Calculated properties

When BaPd3Si2 (space group C2/m, no. 12) is calculated with HSE06, the calculated band gap is 0.00 eV.
When C12H10Cl2N6O8 (space group P-1, no. 2) is calculated with r2SCAN+rVV10, the calculated band gap is 1.67 eV.
We ran HSE06 on F4HgRb (space group C2/c, no. 15) and found that its calculated band gap is 2.31 eV.
We ran HSE06 on Eu2S4Sn (space group Pbam, no. 55) and found that its calculated band gap is 0.00 eV.